Computed values

Calculations on the (10-12) facet of Hf2In (P63/mmc) with r2SCAN yield a work function φ of 3.97 eV. With r2SCAN, we obtain for the (01-12) facet of AgAu2 (P-3m1) a work function φ of 4.78 eV. With optB86b-vdW, we obtain for the (001) facet of Hf3Bi2 (I4/mmm) a work function φ of 4.62 eV. With r2SCAN, we obtain for the (10-17) facet of Ti4Mo3Co (R-3m) a work function φ of 3.59 eV. Calculations on the (131) facet of ScGe2 (Cmcm) with r2SCAN yield a work function φ of 4.05 eV. With r2SCAN, we obtain for the (0001) facet of ScHf6Sn2N6 (R-3m) a work function φ of 4.96 eV. Calculations on the (110) facet of LaMoB4 (Cmmm) with r²SCAN+rVV10 yield a work function φ of 3.39 eV. With r²SCAN+rVV10, we obtain for the (010) facet of Rb2PdAu2 (Cmce) a work function φ of 1.83 eV. With r2SCAN, we obtain for the (110) facet of Pt3Al7 (Im-3m) a work function φ of 4.16 eV. With r2SCAN, we obtain for the (10-1) surface of HfNb5C6 (C2/m) a work function φ of 3.52 eV. With r2SCAN, we obtain for the (0001) facet of Zr5AgGa3 (P63/mcm) a work function φ of 3.43 eV. Calculations on the (301) facet of WPt4 (I4/m) with r2SCAN yield a work function φ of 4.94 eV.